First-principles data

[WC] Ca₂MgO₃ (space group P-3m1, No. 164), substitutional Ga impurity at the Mg site, 1/4 substitution (remark: doubtful: the moment doesn't fit the electron count, so bands are partly filled on this k-mesh): net spin moment of the cell = 0.846 μB, largest spin moment on one atom = 0.270 μB
[GGA-PBEsol] Sc₃CoAu₂ (space group P4/mmm, No. 123), substitutional Zn impurity at the Au site, 5.56% Zn doping (remark: doubtful): net spin moment of the cell = 4.543 μB
[GGA-PBEsol] CaGa₄O₇ (space group C2/c, No. 15), substitutional Ti impurity at the Ca site, 1/4 substitution (remark: doubtful: the moment doesn't fit the electron count, so bands are partly filled on this k-mesh): net spin moment of the cell = 1.038 μB, largest spin moment on one atom = 0.772 μB
[GGA-PBEsol] moissanite-6H (SiC), substitutional F impurity at the C site (site 1 of 3), 1/24 substitution (remark: doubtful): net spin moment of the cell = 0.289 μB, largest spin moment on one atom = 0.008 μB
[HSE] Pt₃Ni₅ (space group Cmmm, No. 65), neutral O interstitial defect, 32 atoms per supercell (remark: doubtful): net spin moment of the cell = 26.52 μB
[HSE] Pb6Sn2S7Se (space group Pmmm), Cu substituting for Sn, 1 in 4 (remark: doubtful): net spin moment of the cell = 0.000 μB, largest spin moment on one atom = 0.000 μB
[PBEsol+U] CoSb₂O₃Br₂, substitutional Pb impurity at the Sb site in a sheet, 25% Pb doping (remark: not the ground state): net spin moment of the cell = 7 μB, largest spin moment on one atom = 2.957 μB
[GGA-PBEsol] Sr₃Ti₂SnO₉ (space group P-3m1, No. 164), neutral Ti-on-Sr antisite (site 1 of 2), 30 atoms per supercell: net spin moment of the cell = 1.92 μB, largest spin moment on one atom = 1.179 μB
[GGA-PBEsol] GdSF (space group P4/nmm, No. 129), neutral vacancy on the Gd sublattice, 24 atoms per supercell (remark: doubtful): net spin moment of the cell = 46.44 μB, largest spin moment on one atom = 6.870 μB
[GGA-PBEsol] BaGaBO3F2 (space group P63/m), Na substituting for Ba, 1 in 6: net spin moment of the cell = 1 μB, largest spin moment on one atom = 0.062 μB
[r²SCAN] Li₂MnSnSe₄ (space group I-4, No. 82), neutral Se self-interstitial, 32 atoms per supercell: net spin moment of the cell = 0.000 μB, largest spin moment on one atom = 4.430 μB
[r²SCAN] Sr2TiPtO6 (space group I4/m), Ga substituting for Pt, 1 in 4 (remark: doubtful: the moment doesn't fit the electron count, so bands are partly filled on this k-mesh): net spin moment of the cell = 0.556 μB, largest spin moment on one atom = 0.114 μB